First-principles data

monoclinic HfO2, pair made of a fluorine interstitial defect and a hydrogen interstitial defect, charge 0, atom: F with 3 Hf at 2.11 to 2.46 Å and 6 O at 2.24 to 2.57 Å, part of the defect
functional: r²SCAN ΔSCF
remark: such values missed their lab check, which had only other elements
F 1s BE shift referenced to the fluorine-on-oxygen defect with charge +1: -1.86 eV
F 1s initial-state CLS vs. F_O (q = +1): -1.74 eV
F 1s XPS shift due to final-state effects (referenced to fluorine substituting for oxygen in the +1 charge state): -0.12 eV

amorphous Al2O3 with 7.2 OH per nm², F atom (bonded to Si; F-Si 1.69 Å; one of 3 alike) of intact adsorbed SiF4, coverage 0.90 per nm²
functional: PBEsol ΔSCF on r²SCAN+rVV10 geometries
remark: not checked against measurements; one small patch, and a learned potential made the glass; the surface is metastable, as it has a lower form; a bond of the surface opens
F 1s core-level shift with respect to Si-bound F in gaseous SiF4: -3.47 eV